Calculated properties

## Ge–As–Te–S glass (36 at.% Ge, 28 at.% As, 26 at.% Te and 10 at.% S)
r2SCAN+rVV10 results
remark: a learned potential made the glass
harmonic vibrational heat capacity per unit mass at 500 K: 0.293 J/g·K
harmonic vibrational heat capacity per unit mass at 600 K: 0.295 J/g·K

## Si-Al-O-N glass (cation ratio Si:Al = 78:22, N/(N+O) = 0.76)
r2SCAN+rVV10 results
remark: a learned potential made the glass
harmonic vibrational heat capacity per unit mass at 100 K: 0.177 J/g·K
harmonic vibrational heat capacity per unit mass at 150 K: 0.333 J/g·K
harmonic vibrational heat capacity per unit mass at 200 K: 0.476 J/g·K
harmonic vibrational heat capacity per unit mass at 250 K: 0.601 J/g·K
harmonic vibrational heat capacity per unit mass at room temperature: 0.706 J/g·K
harmonic vibrational heat capacity per unit mass at 400 K: 0.863 J/g·K